DFT results

Compound & Symmetry & Functional & Lattice thermal conductivity (κ$_{xx}$ + κ$_{yy}$ + κ$_{zz}$)/3 at 300 K [W m-1 K-1] & κ$_{L}$ perpendicular to c at 300 K [W m-1 K-1] & c-axis lattice thermal conductivity at 300 K [W m-1 K-1] & Lattice thermal conductivity (κ$_{xx}$ + κ$_{yy}$ + κ$_{zz}$)/3 at 300 K with one isotope per element [W m-1 K-1] \\
\hline
BaBi$_{2}$O$_{6}$ & P$\bar{3}$1m & DFT (r2SCAN) & 4.028 & 4.706 & 2.672 & 4.034 \\